Computed values

amorphous InGaZnO4 of low density (5.53 g/cm³), O atom (bonded to 1 In, 1 Ga and 1 Zn; 3.02 Å from the defect) at an O vacancy holding one H (charge -1; as H on metal; the missing O was bonded to 1 Ga and 2 Zn; nearest metals Zn at 1.8 Å, Zn at 2.5 Å, Ga at 2.7 Å, Zn at 3.4 Å and Ga at 3.8 Å) by LAK on r²SCAN geometries (remark: such values missed their lab check; a learned potential made the glass; metals trap two of the electrons, and in HSE06 such forms are almost never as stable as charge +1) -> quadrupole coupling C_Q of ¹⁷O 4.47 MHz